First-principles data

Compound; Space group; Case; Method; Remark; Result
Ga2TeSe; -; atomically thin sheet, uniaxially strained in-plane by +2%, normal to a shortest lattice vector, remaining dimensions unchanged; GGA-PBEsol; doubtful; CBM depth below vacuum 4.32 eV
Cs6OBr4; R-3c; -; SCAN; -; electron effective mass m* 0.39 m₀
orthorhombic NiGe; Pnma; -; SCAN; -; mean density of states in a window of roughly ±0.2 eV centred on E_F 0.282 states/eV per atom
Ga4PN3; P-43m; on the lattice of Al4PN3; GGA-PBEsol; doubtful; "polycrystalline P-wave velocity 7.042 km/s; S-wave velocity of the polycrystalline material 3.640 km/s; Θ_D (elastic) 521.2 K"